An O atom (bonded to 3 In and 1 Zn; 3.21 Å from the defect) at an O vacancy holding one H (charge +1; as H on metal; the missing O was bonded to 2 In and 2 Zn; nearest metals Zn at 1.9 Å, In at 2.3 Å, Zn at 2.6 Å, In at 2.7 Å and Zn at 3.1 Å) in amorphous In-Zn mixed oxide with a molar In-to-Zn ratio of 1:2 was studied in LAK on r2SCAN geometries (remark: such values missed their lab check; a learned potential made the glass; the sign means little, as η is near 1), where its oxygen-17 quadrupolar coupling C_Q equals 1.88 MHz.
Within harmonic transition-state theory on optB88-vdW//rev-vdW-DF2, the reaction H2* → 2 H* on Al-terminated RuAl(100) precovered with 5.6 Cl per nm² (1.07 nm² cell) (remark: the same calculation in rev-vdW-DF2 missed its lab check on clean surfaces' barriers; the search may have missed a lower arrangement of the layer) is found to have a 200 °C forward rate constant, log10(k/s⁻¹) of 1.7, a 300 °C forward rate constant, log10(k/s⁻¹) of 3.5, a 400 °C forward rate constant, log10(k/s⁻¹) of 4.8, a log10 k$_b$ (s⁻¹ per site, unit coverages) at 300 °C of 0.4 and a log10 γ (reaction probability per gas-phase collision with the surface, no blocking by the layer, 300 °C) of -9.6.
Within TASK on r2SCAN geometries, W-doped cubic SrTiO$_3$ (Pm-3m) with 6.25% of the Ti sites substituted (1.0×10²¹ cm⁻³) (periodic array of neutral dopants, at the undoped r2SCAN lattice, no spin-orbit coupling) (remark: the same calculation in HSE06 missed its lab check) is found to have a theoretical Δ(E$_C$ − E$_V$) on doping for the host-like band edges of 0.086 eV.
The vacancy-P pair (V$_\text{Te}$–P$_\text{Te}$) in zinc-blende CdTe (space group F-43m) (in the lowest form on its migration path) was studied in r2SCAN meta-GGA (remark: not checked against measurements), where its lowest principal elastic dipole moment at charge +1 and E$_F$ = E$_v$ (positive sign: defect expands the lattice) equals 2.0 eV, its second-largest principal value of the elastic dipole tensor P$_{ij}$ at q = +1 with the Fermi level at the valence band edge (positive sign for expansion) equals 2.0 eV and its P$_{max}$(q = +1, E$_F$ = E$_{VBM}$), largest eigenvalue of the elastic dipole tensor (positive = expansion) equals 2.8 eV.
Within r2SCAN+rVV10, rock-salt-structured ZnO with Zn-site Be substitution (1 in 16 f.u.) (stress-free, space group R3m) (remark: not checked against measurements) is found to have a fractional contribution of oxygen to the valence band edge of 0.68, a fractional contribution of zinc to the valence band edge of 0.32, a fraction of Zn character at the bottom of the conduction band of 0.60 and a fraction of O character at the bottom of the conduction band of 0.38.
Within r2SCAN on r2SCAN+rVV10 geometries, a C atom (bonded to 3 H and In; one of 2 alike) of intact adsorbed (3-dimethylaminopropyl)dimethylindium on pristine Cu(111) (coverage 1.14 per nm²) (remark: partly dissociated, with a bond stretched by over 18%; at best metastable, as a reacted form is lower) is found to have a ground-state QTAIM charge of C of -0.36 e, a final-state Bader charge of C, including the core-hole charge of -1.20 e and a Bader electrons gained by the adsorbate upon core-hole creation (overestimates the charge transfer) of 0.54.
A Ga atom (with a share of the trapped electrons; neighbours O at 1.90, 1.93 and 1.98 Å; nearest metal Zn at 2.46 Å; 1.5 Å from the defect) at an O vacancy (charge 0; the missing O was bonded to 1 Ga and 2 Zn; nearest metals Ga at 1.5 Å, Zn at 1.5 Å, Zn at 1.9 Å, Ga at 3.0 Å and Zn at 3.3 Å) in amorphous Ga-Zn oxide (Ga:Zn = 1:2) was studied in LAK ΔSCF on r2SCAN geometries (remark: not checked against measurements; a learned potential made the glass), where its Ga 2p core-level shift (CLS) from the mean Ga binding energy in the pristine film equals -0.44 eV.
Within PBEsol on rescaled r2SCAN geometries, a free-standing 2.98 nm thick (001) film of TiSi2 (space group Fddd) (with a the shortest axis and c the longest, 14 atomic layers, with 5.1 F atoms/nm² adsorbed in an ordered layer on the top face) is found to have a Fermi-level DOS normalized per conductor atom of 0.396 states/(eV atom).
Tc on Ti's site in tetragonal SrTiO3 (space group I4/mcm) (charge 0, spin 3/2, about C1 symmetry, nucleus: Ti with 6 O at 1.88 to 2.05 Å, 3.9 Å from the atom with the most spin, mean of 3 alike) was studied in DD-PBE0 on HSE06 geometries (remark: some of the distortion may be the host's own), where its ∫(ρ↑ − ρ↓) dV over the atom's Voronoi cell equals 0.023 electrons.
the aqueous cleavage of the Sn-O bond of SnF3-OSi(OH)3 (a cluster model of a silicate of Sn) by F⁻ (3 further explicit waters, etchant at 1 mol/L, a path on which the metal first binds the new group) was studied in ωB97M-V/SMD//B3LYP-D4 (remark: this method missed its lab check; no saddle was found, so a constrained structure stands in for it; includes the metal's uptake of water; the metal may hold too few waters; forms with a further bridge, which can be much lower, were left out), where its Gibbs free energy of TS3 (Sn-O bond cleavage) relative to the separated reactants at 25 °C equals -97.5 kJ mol⁻¹.
An O atom (bonded to 4 In at 2.09 to 2.23 Å) in amorphous form of In$_2$O$_3$ (defect-free, quenched sample 7) was studied in r2SCAN with semicore states (remark: such values missed their lab check; a learned potential made the glass), where its oxygen-17 quadrupolar coupling C_Q equals -2.48 MHz.
layered hexagonal (held flat) AlN with Be on 8.33% of the cation sites and Ge on 8.33% of the cation sites (stress-free, one quasi-random Al40Be4Ge4N48 cell) was studied in r2SCAN+rVV10, where its cell volume normalised by the number of cation sites equals 19.28 Å3 and its c/a ratio equals 1.297.